1. Cu2ZnZrS4 in #31: PET-OMat-S+D3(BJ) (machine-learned potential) energy of formation -0.8 eV/atom
2. Ti5Ta in #38: vdW-DF-C09 (remark: doubtful: it includes the strain energy of another functional's geometry) energy of formation 0.1 eV/atom
3. Sn3Zn3Se5Te in P3m1: SevenNet-0 (machine-learned potential) energy of formation -0.5 eV/atom
4. In3AlSb2As2 in P3m1: PBEsol+D3(BJ) energy of formation -0.1 eV/atom
5. Ni7LiCu4 in Pmm2: TM (remark: doubtful: it includes the strain energy of another functional's geometry) energy of formation 0.0 eV/atom
6. C5H8F4N2O in #15: DFT (LDA) (remark: doubtful: it includes the strain energy of another functional's geometry) energy of formation -0.4 eV/atom
7. In5AlAs4Sb2 in #156: r²SCAN+SOC energy of formation -0.3 eV/atom
8. Tl2Te5 in #36: r²SCAN+rVV10 energy of formation -0.1 eV/atom
9. Cs5CoSeO2 in #123: DFT-r2SCAN energy of formation -1.2 eV/atom
10. Ge2Bi2S5 in #8: BLYP (remark: doubtful: it includes the strain energy of another functional's geometry) energy of formation -0.2 eV/atom
11. CoSbS in #14: DFT-r2SCAN energy of formation -0.4 eV/atom
12. FeSiAl in #107: RPA@PBEsol (remark: doubtful: it includes the strain energy of another functional's geometry) energy of formation -0.2 eV/atom
13. MnIr7 in I4/mmm: DFT-PBEsol energy of formation -0.1 eV/atom
14. ZrSeS4 in #10: rev-vdW-DF2 energy of formation -0.7 eV/atom
15. Ga4CO4 in #36: DFT-PBEsol energy of formation -1.4 eV/atom
16. Ti3TaNb2GeSi2 in #38: LAK (remark: doubtful: it includes the strain energy of another functional's geometry) energy of formation -0.6 eV/atom
17. Ba2Cu2PSbF2 in #99: OFR2 (remark: doubtful: it includes the strain energy of another functional's geometry) energy of formation -1.8 eV/atom
18. ScPt5Sb in P4/mmm: DFT-PBEsol energy of formation -0.8 eV/atom
19. stannite Cu2CdSiTe4: DFT-HSE06 energy of formation -0.3 eV/atom
20. Ge2H4O2SSe in Pc: DFT-PBEsol (remark: doubtful: it includes the strain energy of another functional's geometry) energy of formation -0.2 eV/atom
21. Ca2SnO4 in Pnma: mBEEF (remark: doubtful: it includes the strain energy of another functional's geometry) energy of formation -2.6 eV/atom
22. Pd2PtCd2O8 in #12: DFT-r2SCAN energy of formation -0.8 eV/atom
23. BaYCu2Pb2 in #164: revTPSS energy of formation -0.3 eV/atom
24. MoRuCoSi3 in Pmm2: DFT-HSE06 (remark: doubtful: it includes the strain energy of another functional's geometry) energy of formation -0.3 eV/atom